DFT results

## (010)-oriented PdIn2 surface (I4/mmm, #139), 9.1 Å thick film
DFT (r2SCAN) results
surface energy: 0.71 J m-2

## Li (Fm-3m), (110) surface, 6.1 Å film
DFT (LDA) results
surface energy: 0.59 J m-2

## Hf3ZrCN3 (R3m), (11-20) surface, 8.1 Å film
DFT-PBE results
surface energy: 2.88 J m-2

## (100)-oriented HfZrO4 surface (P2_1, #4), 10.1 Å thick film
DFT (r2SCAN) results
remark: doubtful: it includes the strain energy of another functional's geometry
surface energy: 2.04 J m-2

## (101)-oriented collapsed tetragonal CaFe2As2 surface, 11.0 Å thick film
DFT-PBEsol results
remark: doubtful
surface energy: 1.65 J m-2

## (0001)-oriented K3P surface (P6_3/mmc, #194), 5.1 Å thick film
DFT-PBEsol results
remark: doubtful: it includes the strain energy of another functional's geometry
surface energy: 0.24 J m-2

## (100)-oriented theta-Al2O3 surface (C2/m, #12), 5.8 Å thick film
PET-OMat-S (machine-learned potential) results
surface energy: 0.57 J m-2
measured: Al2O3 (phase not stated): mean surface energy 0.905 J/m² (face)

## (001)-oriented BaCO3 surface (Pnma, #62), 13.3 Å thick film
MACE-MPA-0+D3(BJ) (machine-learned potential) results
surface energy: 0.74 J m-2

## (001)-oriented TiAl surface (C2/m, #12), 17.3 Å thick film
DFT-PBEsol results
surface energy: 2.49 J m-2

## (001)-oriented AuCd-type MoPt surface, 14.7 Å thick film
DFT (LDA) results
surface energy: 2.64 J m-2

## (100)-oriented LaSbTe surface (P4/nmm, #129), 6.5 Å thick film
PET-OMat-S (machine-learned potential) results
surface energy: 0.82 J m-2

## (010)-oriented WMo2 surface (C2/m, #12), 6.6 Å thick film
DFT (r2SCAN) results
remark: doubtful: it includes the strain energy of another functional's geometry
surface energy: 3.30 J m-2